compound; symmetry; method; remark; formation energy [eV per atom]; measured
hexagonal WPI; P-6m2, #187; SevenNet-l3i5 (machine-learned potential); doubtful: it includes the strain energy of another functional's geometry; 0.19; -
monoclinic Ge2Sb2Te5; Cm, #8; DFT-LDA; -; -0.05; Ge2Sb2Te5 (layered tetradymite-like, P-3m1): formation enthalpy -96.16 kJ/mol (298 K, silver-saturated, extrapolated from 455-505 K, EMF of galvanic cells)
rhombohedral Sr2Hg4CdIn; R-3m, #166; GGA-PBEsol; -; -0.45; -
hexagonal WTiSe4; P-6m2, #187; LAK; doubtful: it includes the strain energy of another functional's geometry; -0.74; -
cubic antiperovskite Ca3NP; -; GGA-PBEsol; -; -1.10; -
monoclinic CoPt4Pd3Si8; Pm, #6; r2SCAN meta-GGA; -; -0.59; -
Zn2Al2O5; P63/mmc; GGA-PBE; -; -2.23; -
wurtzite AlSb; -; PET-MAD-S 1.6+D3(BJ) (machine-learned potential); -; -0.22; AlSb (sphalerite, F-43m): formation enthalpy -12.44 kcal/mol, or -0.2697 eV/atom (298 K, extrapolated from 800 K with constant ΔCp, solid-electrolyte emf)
monoclinic In3AlP2As2; Pm, #6; GGA-PBE; -; -0.30; -
LaZn2InAs; P4/nmm; GGA-PBEsol; -; -0.46; -
tetragonal Mn6GeSi; P4/mmm, #123; GGA-PBE; not the ground state; -0.13; -
cubic HfScAuGa; F-43m, #216; GGA-PBEsol; -; -0.53; -